DFT results

With HSE06, we obtain for GaScCa in P4/nmm, #129 an arithmetic mean of the Voigt and Reuss shear moduli of 24.75 GPa, a polycrystalline Young's modulus (Hill) of 62.60 GPa, an elastic modulus C11 of 94.83 GPa, an elastic modulus C12 of 1.58 GPa, an elastic modulus C13 of 34.21 GPa and an elastic modulus C33 of 70.42 GPa.
Calculations on Sn2TiTe6 in C2/m with rVV10 yield an average volume per atom of 31.8 Å³/atom.